DFT results

ordered Sn1.5Si1.5N4 (C2, monoclinic), +1.5% uniaxial strain along [001] by DFT (PBEsol) → cell volume per atom 12 Å3/atom
Cs2InF5 (P4/mmm, tetragonal), -0.75% biaxial strain in the (001) plane by GAM → strain energy 0.453 meV/atom, average in-plane stress (σ_xx + σ_yy)/2 (tensile > 0) -0.237 GPa
LiTaIrAl (F-43m) by RPA@r²SCAN → E_form -0.7 eV/atom
Pb5SnS6 (C2/m, monoclinic) by MACE-MPA-0 (machine-learned potential) → cell volume per atom 27 Å3/atom
KLaHf2O6 (Amm2, orthorhombic), at 5 GPa by DFT (r2SCAN) → computed direct gap E_g,dir 4.306 eV
MgScAg2 (P4/mmm, tetragonal), on the lattice of MgYAg2 by SG4 → density of states within about 0.2 eV of the Fermi energy 0.623 states/eV per atom, mean magnitude of the group velocity on the Fermi surface 5.327 10⁵ m/s
ordered TiSe1.5Te0.5 (P-6m2, hexagonal), +2.4% uniaxial strain along [0001] by r²SCAN+D3(BJ) → cell volume per atom 24 Å3/atom
Sn7S2Se2Te3 (R-3m, rhombohedral) by hybrid DFT (HSE06) → computed energy band gap 0.0 eV
aluminum diboride (AlB2) (P6/mmm, hexagonal), on the lattice of MgB2 by DFT (LDA) → lowest zone-center optical phonon frequency (negative if imaginary) 208.0 1/cm
ScBiS3 (R3c, rhombohedral), -1% biaxial strain in the (0001) plane by vdW-DF2 → conduction-band effective mass 0.76 m0
CaAg6Si2 (P4/mmm, tetragonal) by hybrid DFT (HSE06) → lowest zone-center optical phonon frequency (negative if imaginary) 76.15 1/cm
CsBiS2 (R3m) by DD-RSH-CAM → computed energy band gap 2.1 eV; vs measured: CsBiS2 (γ): band gap 1.1 eV
La2Y2O4I3Br (I4mm, tetragonal) by r²SCAN+D3(BJ) → conduction-band effective mass 0.84 m0
C20H16Br4InS8Se8 (P-1), at 2 GPa by BEEF-vdW → density of states within about 0.4 eV of the Fermi energy 0.064 states/eV per atom
C8H4N2 (P21/c, monoclinic), at 4.5 GPa by GW (G0W0@r²SCAN) → computed energy band gap 4.8 eV
Pb2Cd3SnTe6 (P3m1, trigonal) by PET-OMAD-S (machine-learned potential) (remark: without LO-TO splitting) → highest-frequency Γ mode without LO–TO splitting 136 1/cm